Calculated properties

c-BN, O replacing N adjacent to an interstitial H atom, charge state 0, C_3v symmetry
functional: DFT-r2SCAN
length of the defect's H-B bond: 1.116 Å
interatomic distance d_O–B from the defect O, averaged over 3 adjacent B atoms: 1.548 Å
net μ_spin: 0 Bohr magnetons